Calculations on CeAmCl6 (P-6) with r²SCAN+U yield a nearest-neighbour bond length d(Am–Cl) of 2.90 Å and a nearest-neighbour bond length d(Ce–Cl) of 2.92 Å.